{"formula": "SnPtO4", "sg": "C2/m", "xc": "optB86b-vdW", "remark": "doubtful", "electron effective mass [m_e]": 2.09}